| Crystal | System | Functional | Remark | Energy relative to the polar form [meV per 10-atom cell] |
|---|---|---|---|---|
| 1L CuInP2S6 (CuInP2S6 structure type) | at +2% biaxial strain, in a form with the mobile ion in the middle plane, moved towards the other metal, on the polar form's lattice | PBEsol | not checked against measurements | 210.66 |